DFT results

## the gas-phase silylation Ni(tmeda)Cl2 + Si2H6 → Ni(tmeda)(SiH3)Cl + SiH3Cl, tmeda: tetramethylethylenediamine
transition-state theory with Eckart tunneling on PW6B95-D3(BJ)//ωB97X-D3(BJ) results
remark: not checked against measurements; needs a change of spin, so may be far slower
log10 of the rate constant in cm³ molecule⁻¹ s⁻¹ (100 °C, singlet path, high-pressure limit): -29.8
log10 of the rate constant in cm³ molecule⁻¹ s⁻¹ (200 °C, singlet path, high-pressure limit): -26.8
log10 of the rate constant in cm³ molecule⁻¹ s⁻¹ (300 °C, singlet path, high-pressure limit): -24.9
log10 of the rate constant in cm³ molecule⁻¹ s⁻¹ (400 °C, singlet path, high-pressure limit): -23.5

## bare W(110) slab, tris(dimethylamino)(methyl)silane adsorbed, 1.13 nm² cell
r2SCAN+rVV10 results
molecular adsorption energy (negative if bound): -1.98 eV

## InLi₂Mg (Fm-3m, no. 225), (111) top surface, current in that plane and perpendicular to [10-1], single crystal with fully diffuse surfaces
r2SCAN + a Boltzmann size-effect model results
remark: not checked against measurements; its bulk resistivity comes from a calculation that missed its lab check
thin-film resistivity at 295 K (5 nm thick): 21.8 μΩ cm
thin-film resistivity at 295 K (10 nm thick): 15.4 μΩ cm
thin-film resistivity at 295 K (20 nm thick): 11.9 μΩ cm

## gas-phase reaction POCl3 + NH3 → POCl2(NH2) + HCl
PBE0-D3(BJ) results
magnitude of the transition state's imaginary frequency: 215 cm-1
N-H distance in the transition state (breaking bond): 1.070 Å
P-Cl distance in the transition state (breaking bond): 2.615 Å
Cl-H distance in the transition state (forming bond): 1.880 Å
P-N distance in the transition state (forming bond): 1.821 Å

## atomic Br adsorbate on Si-terminated t-MoSi₂(112) with 7.3 preadsorbed Si/nm², 1.24 nm² cell
rev-vdW-DF2 results
remark: the surface itself rearranges; the layer rearranges into a lower form than its reference; the search may have missed a lower arrangement of the layer
shortest bond from adsorbate Br to surface Si: 2.30 Å

## Cu (Fm-3m, no. 225), pair of substitutional In and Rh atoms on the Cu sublattice, 108-site supercell, 2.63 Å apart, on lattice sites 2.53 Å apart, sharing 4 host neighbours
r²SCAN results
shortest Rh-Cu distance: 2.52 Å
displacement of Rh off the lattice site: 0.07 Å

## Ru–C₂H₅ bond cleavage in adsorbed Ru(C₂H₅), giving Ru* + C₂H₅*, on Ru(0001)
RPBE//rev-vdW-DF2 results
remark: this method puts whole depositions too far uphill
reaction energy (each species adsorbed separately): 0.41 eV

## free pair of neutral nickel and cesium atoms, lowest electronic state found, the interaction energy over the bare nuclei's repulsion
scalar-relativistic r2SCAN results
remark: not checked against measurements
screening function (0.7 Å apart): 0.0224
screening function (0.8 Å apart): 0.0153
screening function (0.9 Å apart): 0.0103
screening function (1 Å apart): 0.00692
screening function (1.1 Å apart): 0.00467
screening function (1.2 Å apart): 0.00316

## Σ37 (610)[001] symmetric tilt grain boundary in CsCl-type RhAl
LAK + Landauer transport results
remark: the same calculation in r2SCAN missed its lab check on pure metals' clean boundaries
specific resistance: 2.13 fΩ m²
mean electron reflection probability: 48.8 %
Landauer conductance per area: 0.2295 ×10¹⁵ S/m²

## a free-standing (001) film of 4 cation layers cut from polar orthorhombic (Pca21) Hf0.5Zr0.5O2, polar axis c, Hf and Zr in alternate planes, with 2 H2O taken up on each face per 26 Å² cell, faces named by its polarization as cut
one-shot HSE06 on r2SCAN+rVV10 orbitals and geometries results
remark: not checked against measurements; the film left that phase as it relaxed, and what it became depends on the search; sensitive to the arrangement of H; the k-mesh can miss a band edge
ionisation energy (polarization's positive face): 5.83 eV
ionisation energy (polarization's negative face): 5.82 eV
electron affinity (polarization's positive face): 0.64 eV
electron affinity (polarization's negative face): 0.63 eV
calculated band gap (counting any surface states): 5.19 eV

## chlorinated α-Al2O3(0001), with 5.1 terminal Cl and 5.1 bridging OH per nm², surface Al atom (bonded to 3 O and Cl; 2.1 Å below the surface's top heavy atom; one of 7 alike)
PBEsol ΔSCF on r2SCAN+rVV10 geometries results
remark: its lab check passed, but had no case like this; its calibration, in a metal, may not carry over
core-level Al 2p3/2 binding energy (from the vacuum level, calibrated to one measured line): 80.89 eV

## Ti(NH)I₄* → TiI₄* + NH* on N/Ti-terminated TiN(100)
rev-vdW-DF2 results
remark: this method missed its lab check; the saddle has no imaginary mode on a rigid slab; the top lies below the separated reactants or products
activation barrier from the adsorbed reactant: 2.09 eV

## the gas-phase dissociative ionization e⁻ + GeMe3I → GeMe2I⁺ + CH3 + 2 e⁻
ωB97M-V//ωB97X-D3(BJ) results
remark: not checked against measurements
thermochemical threshold energy at 0 K: 10.10 eV

## SiCl₂N(C(CH₃)(NCH₃))(CH₃)* → Me-amd* + SiCl₂* on Si-terminated IrSi(011) (b < a < c), Me-amd: N,N'-dimethylacetamidinate
harmonic transition-state theory on rev-vdW-DF2 results
remark: this method missed its lab check on barriers
log10 of the forward rate constant in s⁻¹ (200 °C): 5.9
log10 of the forward rate constant in s⁻¹ (300 °C): 6.9
log10 of the forward rate constant in s⁻¹ (400 °C): 7.5
log10 of the backward rate constant in s⁻¹ (300 °C, per site at unit coverages): 4.8

## ferroelectric t-BaTiO₃(001) (P4mm) between (001)-oriented iridium plates with no voltage across them, 16 cation planes thick, ending in TiO2 below and BaO above, fcc Ir strained to fit the film, abrupt single-domain model
RPBE on r2SCAN+rVV10 geometries results
remark: not checked against measurements; carriers spilled into the film in r2SCAN+rVV10, so barriers and fields reflect a pinned band edge, not the interface; such voltages were far off in lab checks, mostly with the wrong sign
built-in voltage (top electron barrier minus bottom, at zero displacement field): 0.28 V

## H-passivated Si(001)-(2×1), reaction SiHCl3(g) + H* → SiHCl2* + HCl(g) (exchange with a surface group; the two bonds swap partners) at a surface Si atom, 2.36 nm² cell
HSE06-D3(BJ)//r2SCAN+rVV10 results
remark: not checked against measurements
activation barrier (from the adsorbed state): 1.91 eV
transition-state energy (relative to the separated reactants): 1.46 eV
reverse barrier (from the adsorbed products): 1.31 eV
overall barrier (largest rise from any state to a later one, desorption included): 1.91 eV

## Al(111) slab, initially bare, with S surface coverage of 1.2 atoms per square nanometre, 0.83 nm² cell
RPBE//r2SCAN+rVV10 results
remark: r2SCAN+rVV10 missed its lab check on level shifts
work function: 4.15 eV
change in work function from the unmodified surface: 0.13 eV

## bulk SnF4 (I4/mmm), etch reaction SnF4(s) + Hacac(g) → SnF3(acac)(g) + HF(g)
ωB97M-V//r2SCAN+rVV10 results
remark: only r2SCAN+rVV10 has a lab check's verdict
overall reaction energy per atom removed: 1.44 eV

## Mo (Im-3m, no. 229), substitutional Os dopant
PBEsol + defect scattering theory results
residual resistivity in the dilute limit: 1.32 μΩ cm per at.%

## gaseous Au(CO), name: carbonylgold
CCSD(T)//ωB97X-D3(BJ) results
remark: not checked against measurements
vertical ionization energy: 7.90 eV
adiabatic ionization energy: 7.53 eV
vertical electron affinity: 1.45 eV
adiabatic electron affinity: 1.82 eV
anion vertical detachment energy: 2.29 eV

## amorphous Ga-Zn oxide (Ga:Zn = 1:1), Ga atom (neighbours O at 1.79, 1.83 and 1.86 Å; nearest metal Zn at 2.78 Å; 1.91 Å from the defect) with the most spin in its sphere at an O vacancy (charge +1; the missing O was bonded to 1 Ga and 2 Zn; nearest metals Zn at 1.7 Å, Ga at 1.9 Å, Zn at 2.1 Å, Ga at 3.1 Å and Ga at 3.4 Å)
HSE06 on r2SCAN geometries results
remark: not checked against measurements; a learned potential made the glass; this method's Ga and In couplings were 30 to 70% too small in two measured radicals; the isotropic part lacks core polarization; this form is never the stable one in HSE06
isotropic ⁶⁹Ga hyperfine coupling: 1113 MHz
principal ⁶⁹Ga hyperfine value (smallest in size): 1045 MHz
principal ⁶⁹Ga hyperfine value (middle in size): 1045 MHz
principal ⁶⁹Ga hyperfine value (largest in size): 1250 MHz

## amorphous ternary oxide containing indium and gallium in a mole ratio of 1 to 5, In atom (neighbours O at 2.09, 2.12, 2.17 and 2.44 Å; nearest metal Ga at 2.96 Å; 4.09 Å from the defect) with the most spin in its sphere at an O vacancy holding one H (charge 0; as H on metal; the missing O was bonded to 3 Ga; nearest metals Ga at 1.8 Å, Ga at 1.9 Å, Ga at 2.2 Å, Ga at 3.3 Å and In at 3.9 Å)
HSE06 on r2SCAN geometries results
remark: a learned potential made the glass; the structure isn't a minimum in HSE06; this form is never the stable one in HSE06
net s spin on the atom (in its PAW sphere): 0.196 electrons
net p spin on the atom (in its PAW sphere): 0.082 electrons
net d spin on the atom (in its PAW sphere): 0.010 electrons

## zinc-blende SiGe (F-43m), B on Ge's site next to a vacancy of Si, an ordered alloy, charge 0, spin 1/2, about Cs symmetry, nucleus: B with 3 Si at 2.03 Å, part of the defect, 4.38 Å from the atom with the most spin
DD-PBE0 on HSE06 geometries results
isotropic ¹¹B hyperfine coupling a: 0.15 MHz
axial ¹¹B hyperfine coupling b (A∥ = a + 2b): 0.66 MHz
quadrupole coupling eQVzz/h of ¹¹B: 3.56 MHz
net spin on the atom (in its Voronoi cell): 0.003 electrons

## gaseous ZnCl(OiPr), name: chloro(isopropoxo)zinc
ωB97M-V without VV10//ωB97X-D3(BJ) results
dipole moment: 1.99 D